Simulation summary

* MgGa2 (space group R-3m): SevenNet-0 (machine-learned potential) E_f -0.02 eV/atom; vs experiment: MgGa2 (phase not stated): formation enthalpy -34.2 kJ/mol (referred to solid Mg and solid Ga)
* trigonal Al2 As3 Ga1 (space group P31m): DFT (PBEsol) E_f -0.39 eV/atom
* NiCu2Al (space group P4/mmm): DFT (PBEsol) E_f -0.30 eV/atom
* monoclinic Hg1 I4 Ti2 (space group C2/m): DFT (r2SCAN) E_f -0.81 eV/atom
* tetragonal Ag1 Cu1 Sn1 (space group P4/nmm): DFT (r2SCAN) E_f 0.16 eV/atom
* tetragonal lithium zinc thiophosphate (space group I4̄): DFT (r2SCAN) E_f -0.81 eV/atom
* orthorhombic Lu2 P1 Ru1 (space group Amm2): PET-OMAD-S (machine-learned potential) (remark: doubtful: it relaxed to a cell whose proportions differ from the given one's by over 8%) E_f -0.93 eV/atom
* tetragonal Ga1 Si2 Y1 (space group P4/mmm): MS-B86bl E_f -0.27 eV/atom